{"compound": "zinc-blende SiC (3C, F-43m) with 3.12% Be substitution on the C sublattice (1.5×10²¹ dopants/cm³)", "system": "periodic dopant array, charge state q = 0, cell fixed to the undoped r2SCAN lattice, local symmetry -42m, no SOC", "method": "HSE06 on r²SCAN geometries", "remark": "not checked against measurements; another form is close in energy, and other methods may prefer it; the valence band edge is ill-defined", "calculated mean energy of the second-lowest minority-spin Be p level in the gap (above the valence band edge) [eV]": 1.92, "calculated bottom of the second-lowest minority-spin Be p level in the gap (above the valence band edge) [eV]": 1.92, "calculated top of the second-lowest minority-spin Be p level in the gap (above the valence band edge) [eV]": 1.92, "filling of the second-lowest minority-spin Be p level in the gap [%]": 0.0, "share on Be of the second-lowest minority-spin Be p level in the gap [%]": 26}